First-principles data

BEEF-vdW on rev-vdW-DF2 geometries gives an ordered monolayer of the carboxylic acid C5H10O2 (R-COOH → RCOO* + ½ H2, R = butyl) on clean Cu(100) single-crystal surface (coverage 5.26 molecules nm⁻², 2 per surface cell) (remark: this kind of calculation missed its lab check; such changes were mostly too negative) a ΔΦ of -0.71 eV.